When LiRh2Ge (Fm-3m) is calculated with RPBE + Boltzmann transport with electron-phonon scattering (remark: the same calculation in r2SCAN missed its lab check), the resistivity due to electron-phonon scattering at 295 K is 3.93 micro-ohm cm and the electron mean free path at 295 K, ρλ/ρph is 29.0 nm. We ran HSE06 hybrid DFT on oxygen-site nitrogen in hafnium oxide (Pca21) (charge +2, spin 1/2, on the O site with 3 Hf at a mean 2.10 Å, about C1 symmetry, nucleus: O with 1 N at 1.39 Å and 3 Hf at 2.21 to 2.42 Å, 1.39 Å from the atom with the most spin) (remark: the electron may be partly the host's own) and found that its ¹⁷O isotropic hyperfine coupling constant is -12.5 MHz, its ¹⁷O dipolar hyperfine coupling T (A∥ = a_iso + 2T) is -24.4 MHz, its CQ(¹⁷O) is -11.3 MHz, its ηQ is 0.44, its net spin within the atom's Voronoi cell is 0.131 electrons and its s-projected spin magnetization within the atom's PAW sphere is 0.002 electrons. We ran LDA on r2SCAN+rVV10 geometries on an unsupported (111) nanosheet comprising 5 cationic layers of orthorhombic Pca21-Hf0.5Zr0.5O2 (1 H2O adsorbed for every 45 Å² of each face, alternately stacked Hf and Zr planes, polar direction parallel to c) (remark: not checked against measurements; includes the effect of the field from its faces' net charge) and found that its slab energy in excess of the bulk crystal and free H2O at 0 K, divided by the total area of both surfaces is 0.880 J m-2 and its E_form from bulk monoclinic P21/c and free molecular H2O at 0 K is 292.7 meV per cation. We ran PBE0-D3(BJ) on gaseous In(CH2Ph)Cl2 and found that its molecular dipole moment is 3.80 D, its orbital energy of the HOMO is -7.03 eV, its calculated HOMO-LUMO separation is 5.03 eV, its zero-point energy (ZPE) is 316.3 kJ/mol, its standard entropy S° at 298 K is 454 J/(mol K) and its harmonic frequency of the strongest IR band is 365 cm-1. When KCu4Se3 (P4/mmm) (r2SCAN structure) is calculated with HSE06 + Boltzmann transport with a constant mean free path (remark: the same calculation in r2SCAN missed its lab check; so anisotropic that a polycrystal's value can lie far from the mean), the ordinary RH (B ∥ a, B → 0, 295 K) is 11.6 ×10⁻¹⁰ m³/C, the RH (ordinary, B → 0, B ∥ c, T = 295 K, negative if electron-like) is 6.85 ×10⁻¹⁰ m³/C and the directional mean of the ordinary Hall coefficient for ωcτ ≪ 1 at 295 K (RH < 0 for electrons) is 10.0 ×10⁻¹⁰ m³/C. When SiClI adsorbed on Si-terminated MnP-type RhSi(011) (axes b < a < c) is calculated with rev-vdW-DF2, the nearest-neighbour Si_ads–Rh_surf distance is 2.32 Å, the nearest-neighbour I_ads–Si_surf distance is 2.80 Å, the internal Cl-Si bond length of the adsorbate is 2.09 Å and the internal Si-I bond length of the adsorbate is 2.67 Å. When an anatase cell of 8 TiO2 units in which yttrium replaces 2 of the titanium atoms and fluorine replaces 2 of the oxygen atoms (lowest in energy of the arrangements tried, relaxed to σij = 0, P-1 space group) is calculated with r2SCAN+rVV10 (remark: not checked against measurements; the anatase cell is partly reconstructed), the mean Ti–X distance (X = bonded atom) is 1.903 Å, the effective coordination number (ECN) of titanium is 5.3, the mean Y–X distance (X = bonded atom) is 2.313 Å and the effective coordination number (ECN) of yttrium is 6.7. We ran DD-RSH-CAM on tungsten-site potassium in 2H-tungsten diselenide (P63/mmc) and found that its dNN(K–Se) at q = 0 is 2.72 Å, its K off-site displacement, q = 0 is 0.31 Å, its dNN(K–Se) at q = -1 is 2.76 Å, its K off-site displacement, q = -1 is 0.09 Å, its dNN(K–Se) at q = -2 is 2.77 Å and its K off-site displacement, q = -2 is 0.04 Å. We ran B2GP-PLYP-D3(BJ)//ωB97X-D3(BJ) on the gas-phase dissociative electron attachment e⁻ + GeMeI3 → GeMeI2⁻ + I (remark: not checked against measurements) and found that its minimum energy thermochemically required for the reaction at 0 K is -0.36 eV. We ran r2SCAN meta-GGA on the Al vacancy on Al/Sc-terminated L12 Al3Sc(211) (ideal cut, lowest-energy termination) (remark: this method missed its lab check on pure metals' adatoms; a lower path may exist; uses lower magnetic states in which it wasn't relaxed) and found that its migration barrier across [01-1] is 2.41 eV and its Arrhenius activation energy for diffusion (formation + migration) at right angles to [01-1], stoichiometric material at 300 °C is 3.13 eV. We ran LDA + Landauer transport on Co at the Σ9 (221)[1-10] symmetric tilt grain boundary in fcc Cu (replacing Cu, 2.61 solute atoms per nm²) (remark: the same calculation in r2SCAN missed its lab check on pure metals' clean boundaries; the solute hardly binds there; the solute's site lies off the boundary plane; the functionals differ widely on the added resistance; what a magnetic solute adds depends strongly on the functional; may not be converged) and found that its spin-resolved specific resistance (spin up) is 0.617 fΩ m² and its RA_↓ is 1.32 fΩ m². When the reaction Ru(EtCp)2 → C14H17Ru* + H* (by C-H scission; Ru(EtCp)2 = bis(ethylcyclopentadienyl)ruthenium) at a full inhibitor layer of butylphosphonic acid (bound by BuPO3H2 → PC4H10O3* + ½ H2; 5.4 per nm²), less one molecule per cell, on bare W(110) (1.48 nm² cell) is calculated with rev-vdW-DF2//r2SCAN+rVV10 (remark: not checked against measurements; an unconfirmed saddle; the reference layer relaxed to a lower form), the ETS relative to the separated reactants is 1.75 eV, the reaction barrier from the adsorbed state is 2.25 eV and the ΔE‡ shift of the TS level by the inhibitor (inhibited − uninhibited, best site on each) is 5.21 eV.